Calculated properties

bixbyite In2O3 [Ia-3], vacancy of In, charge +2, spin 3/2, on the In site with 6 O at a mean 2.19 Å, about C2 symmetry, nucleus: In with 6 O at 2.10 to 2.27 Å, 2.27 Å from the atom with the most spin, mean of 2 alike | DD-PBE0 on HSE06 geometries (remark: a lower, rearranged state exists; the state is in doubt; the ground state is unsure) | NQCC of ¹¹⁵In 125 MHz | spin density integrated over the atom's Voronoi cell -0.004 electrons
InGaZnO4 [P2/m], N on O's site next to N on O's site, Ga and Zn ordered in rows, charge +3, spin 1/2, on the O site with 2 Ga and 2 Zn at a mean 1.99 Å and the O site with 1 Ga and 3 In at a mean 2.15 Å, about Cs symmetry, nucleus: In with 5 O at 2.09 to 2.19 Å, 2.96 Å from the atom with the most spin, mean of 2 alike | r2SCAN on HSE06 geometries | NQCC of ¹¹⁵In 241 MHz | spin density integrated over the atom's Voronoi cell 0.006 electrons